Task: estimate the r2SCAN result for triclinic HfNb2O5 (P-1).
Answer: E_f -3.00 eV per atom

Q: What does r2SCAN+rVV10 give for MgMnFeS3 (P4/nmm)?
A: The E_f is -1.06 eV per atom.

Task: estimate the r2SCAN result for rhombohedral Ti3N (R-3).
Answer: E_f -1.05 eV per atom

Q: What does r2SCAN give for monoclinic Nb6C (P21/m) (non-spin-polarized)?
A: The E_f is -0.20 eV per atom.